Q: What does a mean-field microkinetic model on RPBE//rev-vdW-DF2 (worse than guessing on published processes) give for Ir growth on Ir(211) by thermal ALD with alternating Ir(C2H4)2Cp and HCOOH pulses (doses: 10 Pa for 2 s then 100 Pa for 10 s, with 5 s purges) (remark: this model missed its lab check; every site acts as a step edge in the model; the precursor already loosens a ligand as it lands; the model has no sink for the precursor's carbon, so any that stays limits growth)?
A: The lowest temperature of the ALD window (scanned from 50 to 400 °C) is 325 °C.

Q: What does HSE give for F_Si in FeSi-type RuSi (with the pure elements as reservoirs) (remark: an unsure finite-size correction; not checked against measurements)?
A: The formation energy with Fermi level in mid gap is 2.81 eV, the most stable charge with Fermi level in mid gap is -1 e, the formation energy with Fermi level at valence band top (charge +1) is 2.60 eV and the formation energy with Fermi level at valence band top (charge -1) is 3.19 eV.

Task: estimate the LAK on r2SCAN geometries result for an O atom (bonded to 1 In and 2 Ga; 3.56 Å from the defect) at interstitial H (charge -1; as a hydroxyl; nearest metals Ga at 2.4 Å, In at 2.6 Å, Ga at 2.7 Å, Ga at 2.9 Å and Zn at 3.1 Å) in amorphous phase of InGaZnO₄ (3 K/ps quench) (remark: such values missed their lab check; a learned potential made the glass; metals trap two of the electrons, and in HSE06 such forms are almost never as stable as charge +1).
Answer: quadrupole coupling C_Q of ¹⁷O 5.32 MHz

Q: What does r²SCAN give for In at the bcc Mo Σ5 (310)[001] symmetric tilt GB (substituting for Mo 2.1 Å from the boundary plane, one solute atom per 0.78 nm²) (remark: this method missed its lab check)?
A: The segregation energy from a substitutional site in bulk Mo (negative if bound) is -0.30 eV.

Task: estimate the ωB97M-V//ωB97X-D3(BJ) result for electron-impact ion-pair formation from gas-phase In(PH₃) giving PH₃⁺ + In⁻ (remark: not checked against measurements; an atom's spin-orbit lowering may be too small).
Answer: thermochemical threshold energy at 0 K 9.62 eV

Task: estimate the optB88-vdW//r2SCAN+rVV10 result for the reaction Hf(NMe2)4 → Hf(NMe2)3* + NMe2* (Hf(NMe2)4 = tetrakis(dimethylamido)hafnium) at a full inhibitor layer of methoxytrimethylsilane (bound by SiMe3(OMe) → SiC4H11O* + ½ H2; 2.5 per nm²), less one molecule per cell, on bare Ru(0001) slab (1.57 nm² cell) (remark: not checked against measurements).
Answer: reaction energy (from the separated reactants to the adsorbed products) -0.79 eV

Q: What does ωB97M-V//r2SCAN+rVV10 give for the reaction Ga(CH3COO)2* + CH3COOH(g) → Ga(CH3COO)3* + H* (on O) at a top Ga atom (originally bonded to 3 O) on clean (010)-oriented β-Ga₂O₃ slab (1.37 nm² cell) (remark: not checked against measurements; a state may be metastable; the surface is metastable, as it has a lower form)?
A: The reaction energy of the ligand's uptake is -1.94 eV.

Q: What does rev-vdW-DF2 give for the Al-terminated RuAl(100) slab with Ta substituted at one Al site 2.8 Å below the surface?
A: The height of Ta above the clean surface's top atoms is -2.85 Å, the displacement of Ta from the lattice site is 0.03 Å, the distance from Ta to the nearest Ru is 2.60 Å, the distance from Ta to the nearest Al is 2.92 Å, the Bader charge of Ta is 1.25 e and the largest displacement of a host atom is 0.08 Å.

Q: What does rev-vdW-DF2 give for Sb_Si in WSi₂(112) (tetragonal phase, Si termination, depth 0.5 Å) (remark: this method missed its lab check on pure metals)?
A: The substitution energy (Sb taken from gaseous SbH3 minus 3/2 H2, Si returned to solid Si) is -1.50 eV and the segregation energy (from the like site 4.4 Å deep, negative if this site is favored) is -2.03 eV.

Q: What does HSE06 ΔSCF on r2SCAN geometries give for v_S in molybdenite (MoS₂) (P6₃/mmc) (2H polytype, at the measured lattice, charge 0, atom: S with 3 Mo at 2.36 Å, 3.2 Å from the defect) (remark: such values missed their lab check, which had only other elements)?
A: The core-level S 2p binding-energy shift (relative to the perfect crystal) is -0.04 eV.

Q: What does rev-vdW-DF2//r2SCAN+rVV10 give for the reaction Al* + F* + Hacac(g) → Al(acac)* + HF(g) at a top Al atom (originally bonded to 3 F and 3 O) on fluorinated α-Al2O3(0001), with 10.2 F per nm² (in a rebuilt form of the surface, 1.37 nm² cell) (remark: not checked against measurements; the starting site has a lower form; the surface has many rebuilt forms, and lower ones may exist)?
A: The reaction energy of the ligand's uptake is -1.46 eV.

Task: estimate the HSE06 ΔSCF on r2SCAN+rVV10 geometries result for a C atom (in a molecule with no bond to the surface; bonded to 3 H and Hf; C-Hf 2.27 Å) of intact adsorbed HfCp2Me2 on amorphous SiO₂ with 4.1 OH groups/nm² (coverage 0.69 per nm²) (remark: its lab check passed, but had no case like this; one small patch, and a learned potential made the glass; the surface is metastable, as it has a lower form).
Answer: core-level C 1s binding energy (from the vacuum level of the adsorbate-free surface, calibrated to one measured line) 288.61 eV

Task: estimate the LAK on r2SCAN geometries result for a Ga atom (bonded to 5 O at 1.84 to 2.20 Å) in amorphous indium gallium zinc oxide with an atomic ratio of In:Ga:Zn = 2:1:1 (defect-free, quenched sample 6) (remark: such values missed their lab check; a learned potential made the glass).
Answer: quadrupole coupling C_Q of ⁷¹Ga -8.0 MHz

Task: estimate the ωB97M-V//ωB97X-D3(BJ) result for the gas-phase abstraction Ni(tmeda)Cl2 + H → Ni(tmeda)Cl + HCl (tmeda: tetramethylethylenediamine) (remark: this method missed its lab check on activation energies).
Answer: activation enthalpy at 298 K (from separated reactants, doublet path) -76.6 kJ/mol

Task: estimate the optB88-vdW//r2SCAN+rVV10 result for the reaction O-[C4H12NSi]* + Hf(NEtMe)4 → O-Hf(NEtMe)3* + [C4H12NSi]NEtMe (Hf(NEtMe)4 = tetrakis(ethylmethylamido)hafnium) at a full inhibitor layer of bis(dimethylamino)dimethylsilane (bound by SiMe2(NMe2)2 + H* → SiC4H12N* + C2H7N; 1.7 per nm²) on amorphous HfO₂ with 6.7 OH/nm² (1.19 nm² cell) (remark: not checked against measurements; a higher saddle may lie on the way; from a constrained structure, not a true saddle; one patch of a glass that a learned potential made; other bonds change too; the true top may be higher).
Answer: transition-state energy (relative to the separated reactants) 0.61 eV and activation barrier (from the adsorbed state) 1.93 eV

Task: estimate the one-shot HSE06 on r2SCAN+rVV10 orbitals and geometries result for a substrate-free ZrO₂ film 6 cation layers thick, cut parallel to the (001) plane of the monoclinic P21/c crystal (with 1 × (O replaced by NH) on each face per 27 Å² cell) (remark: not checked against measurements; sensitive to the arrangement of H; the k-mesh can miss a band edge).
Answer: ionisation energy (mean of both faces) 6.11 eV, electron affinity (mean of both faces) 2.04 eV and calculated band gap (counting any surface states) 4.1 eV